According to ωB97M-V/SMD//B3LYP-D4 with no outer waters, aqueous [Ge(C6H5O)(OH)4]⁻ (trigonal bipyramidal, singlet, ligand bound by 1 phenolic O; ligand, in any protonation state: phenolate) has an IAO partial charge of Ge of 1.70 e, an intrinsic atomic orbital charge on the phenolate ligand of -0.63 e, a mean partial charge per coordinated hydroxide in the intrinsic atomic orbital basis of -0.52 e and a highest IAO charge on any H atom of 0.398 e.
According to r2SCAN+rVV10, near-interface trivalent silicon (two Si back bonds, one O back bond), HfSiO4 on Si(001) (0.7 Å into the Si from interface 1, the upper (001) face of Si against HfSiO4, total charge 0, reaction: Si• + H2O → Si-OH + H) (remark: one path at one site in one model; the start was held apart, and is no minimum; the released atom ends up bonded, not free; the path dips below its start; not checked against measurements) has an EIS − E(DB⁰) − E(H2O, gas) of -0.21 eV.
At the HSE06 level, the (N_i–Ta_Hf) defect complex in monoclinic hafnia (charge -3, spin 1/2, about C1 symmetry, nucleus: Ta with 6 O at 1.98 to 2.33 Å and 1 N at 2.10 Å, part of the defect and with the most spin) (remark: transition-metal guests' couplings missed their lab check; much of the isotropic part may be the PAW potential's error; the PAW potential made test molecules' isotropic parts too large; the orbital term is left out, and may be large; the isotropic part lacks core polarization; in a test radical the isotropic part was over 25% off the all-electron value) shows a smallest-magnitude principal value of the ¹⁸¹Ta hyperfine coupling tensor of -222 MHz, an intermediate-magnitude principal value of the ¹⁸¹Ta hyperfine coupling tensor of -339 MHz and a principal ¹⁸¹Ta hyperfine coupling constant (largest in magnitude) of -429 MHz.
According to LAK on r2SCAN geometries, an O atom (bonded to 2 Ga; to 3 Ga without the defect; 2.88 Å from the defect) at an O vacancy holding one H (charge -1; as H on metal; the missing O was bonded to 3 Ga; nearest metals Ga at 1.5 Å, Ga at 1.8 Å, Ga at 2.2 Å, Ga at 3.3 Å and Ga at 3.4 Å) in Ga2O3 in the amorphous phase (remark: such values missed their lab check; a learned potential made the glass; metals trap two of the electrons) has a NQCC C_Q for ¹⁷O of 5.38 MHz.
At the optB88-vdW//rev-vdW-DF2 level, CHCHCCHC* → CHCHCCH* + C* on Al-terminated NiAl(100) (remark: not checked against measurements) shows a ΔE_rxn (species adsorbed separately) of -0.51 eV.
According to r2SCAN+rVV10, the band of the Ga-N stretch of NH bonded to Ga and Si (mixed with the Si-N stretch of NH bonded to Ga and Si; one mode per cell) at the reacting site after the step N-H* + SiMe3(NMe2) → N-SiMe3* + HNMe2 on GaN(10-10) slab with a single H adsorbed on every top-layer N and a single NH2 on every top-layer Ga (cell area 1.0 nm²) (remark: the product may have lower forms) has a band position (harmonic approximation) of 499 cm^-1 and a harmonic vibrational frequency upon H-to-D isotopic substitution of 443 cm^-1.
According to r2SCAN+rVV10//rev-vdW-DF2, the surface reaction Al(CH3)3Cl_ads → Al(CH3)2Cl_ads + CH3_ads on Ni2Al3(10-11), Al termination (remark: this method puts whole depositions too far uphill) has a ΔE_rxn (species adsorbed separately) of -0.82 eV.
According to ωB97M-V//r2SCAN+rVV10, the reaction O-GaCl2* + H → O-GaCl* + HCl (ligand's removal by a hydrogen atom; following O-H* + GaCl3 → O-GaCl2* + HCl; the grafted Ga is bonded to one O and one OH of the surface) on hydroxylated α-cristobalite SiO2(101) with 4.9 single silanols per nm² (1.63 nm² surface cell) (remark: not checked against measurements) has an E_ads before reaction (negative = bound) of 0.02 eV, an energy of reaction between isolated reactants and isolated products of -0.01 eV, a reaction energy from separated reactants to adsorbed products, before desorption of -0.37 eV and a ΔE_des of the gaseous product of 0.37 eV.
According to LAK on r2SCAN geometries, a Ga atom (with a share of the trapped electrons; neighbours O at 1.85, 1.86 and 1.94 Å; nearest metal In at 2.70 Å; 1.84 Å from the defect) at an O vacancy holding one H (charge -1; as H on metal; the missing O was bonded to 2 In, 1 Ga and 1 Zn; nearest metals In at 1.7 Å, Ga at 1.8 Å, Zn at 2.3 Å, In at 2.5 Å and Zn at 3.8 Å) in amorphous In-Ga-Zn oxide (In:Ga:Zn = 4:1:1) (remark: such values missed their lab check; a learned potential made the glass; metals trap two of the electrons, and in HSE06 such forms are almost never as stable as charge +1) has a ⁷¹Ga C_Q of 18.5 MHz and a ηQ of 0.50.
At the r²SCAN level, Ce on Nb's site in B-Nb2O5 [C2/c] shows a shortest Ce–O bond length, q = -2 of 2.13 angstrom and an off-center displacement of Ce (charge state -2) of 0.11 angstrom.
According to HSE06 ΔSCF on r2SCAN geometries, the O atom (of those within 4 Å) whose 1s level changes most at interstitial H (charge -1) in a-InGaZnO (In:Ga:Zn = 1:3:6) (remark: not checked against measurements; a learned potential made the glass; without the cell's charged background, about 0.2 eV higher per unit of positive charge; some sites include a lasting rearrangement of the glass; most sites probably have a lower form) has an O 1s core-level shift (CLS) averaged over 32 sites and referenced to the mean O binding energy in the defect-free film of -0.27 eV, a ΔBE(O 1s) relative to the O mean in the defect-free film (min of 32 sites) of -0.99 eV, a XPS binding-energy shift of O 1s from the oxygen average in the defect-free film (highest value among 32 sites) of 0.80 eV, a ΔBE(O 1s) vs. the defect-free film's O mean, avg. of the 5 sites bonded to 2 Ga + 1 Zn of -0.08 eV, a ΔBE(O 1s) vs. the defect-free film's O mean, avg. of the 9 sites bonded to 1 Ga + 2 Zn of -0.49 eV and a ΔBE(O 1s) vs. the defect-free film's O mean, avg. of the 7 sites bonded to 1 Ga + 3 Zn of 0.01 eV.
At the r²SCAN level, a free-standing 1.28 nm diameter [100] nanowire of TiAl [P4/mmm] (indices of the four-atom cell, 32 atoms per repeat, as Al16Ti16) (remark: magnetic here, unlike the bulk, perhaps spuriously) shows an average change in bond distances from the unrelaxed bulk cut to the optimized geometry of -1.1 % and a maximum internuclear distance across the wire of 11.5 angstrom.
At the PBE0-D3(BJ)/SMD//B3LYP-D4 level, the Ge–Si bond oxidation reaction between GeH2(OH)-SiH3 (cluster representation of SiGe) and the aqueous H2O2/NH3 system (3 additional explicit water molecules, 1 M preassociated etchant, stepwise oxidation) (remark: this method missed its lab check) shows a reactant-complex free energy at 25 °C, referenced to the free reactants of 19.6 kJ mol⁻¹, a relative Gibbs energy of TS1 (Si-O formation, 25 °C, separated reactants taken as zero) of 52.0 kJ mol⁻¹, a G(intermediate) − G(separated reactants) with the bond still intact at 25 °C of 40.4 kJ mol⁻¹, a Gibbs energy of the second transition state relative to the separated reactants (Ge-O forms, Ge-Si breaks, O-O breaks and 2 H transfers, 25 °C) of 62.5 kJ/mol and a Gibbs free energy change from the separated reactants to the product complex at 25 °C of -411.9 kJ mol⁻¹.
At the LAK on r2SCAN geometries level, AlP (F-43m) with C on 3.12% of the P sites (7.6×10²⁰ cm⁻³) (periodic array of neutral dopants, at the undoped r2SCAN lattice, no spin-orbit coupling) (remark: not checked against measurements) shows a number of valence-band holes per acceptor of 1.
At the DD-RSH-CAM level, Hf_Si in silicon carbodiimide nitride (Si2CN4) [Aea2] (remark: this charge state isn't settled) shows a shortest Hf–N bond length, q = -3 of 1.98 angstrom and an off-center displacement of Hf (charge state -3) of 0.61 angstrom.
According to HSE06 ΔSCF on r2SCAN+rVV10 geometries, a C atom (bonded to H and 2 C, and to Al of the surface; C-C 1.41 to 1.48 Å, C-surface Al 2.14 Å) of adsorbed Pt(MeCp)Me3 (with a ligand detached from its metal) on clean AlN(10-10) surface (adsorbed at an areal density of 1.08/nm²) (remark: not checked against measurements; partly dissociated, with a bond stretched by over 18%) has a core-level C 1s binding-energy shift (relative to C bonded to H, 2 C and Pt in gaseous Pt(MeCp)Me3, 1.41, 1.43 and 2.33 Å from its heavy neighbours) of -1.24 eV.